amorphous HfO2 with 6.7 OH per nm², then modified (OH replaced by Cl: 1.7 per nm²), recoil ejection of HfCl from the surface, kick along the outward normal to the group HfCl as a whole with ligands that it shared with its neighbours, which has 6 Hf-O and 1 Cl-Hf bonds to the surface and whose Hf lies 3.57 Å below the highest atom, 1.19 nm² cell at 0 K, one trajectory after a recoil of 13.71 eV, the departing fragment being the kicked atoms with any ligands that hung on them, less any that have broken away / r2SCAN molecular dynamics (remark: may be off, as the trajectory didn't conserve energy well; a learned potential made the glass) / normal-component kinetic energy of the leaving fragment at 190.18 fs: 1.44 eV / normal-component kinetic energy of the leaving fragment at 238.18 fs: 0.98 eV / normal-component kinetic energy of the leaving fragment at 293.65 fs: 0.70 eV / normal-component kinetic energy of the leaving fragment at 350.63 fs: 0.82 eV / normal-component kinetic energy of the leaving fragment at 409.58 fs: 0.75 eV